Calculated properties

| compound | space group | theory | formation energy referenced to the Pmm2 phases of In2Al2PAs3 and In2Al2PSb3 [meV atom⁻¹] |
|---|---|---|---|
| In2Al2PSbAs2 | Pm | r²SCAN+D4 | 19.11 |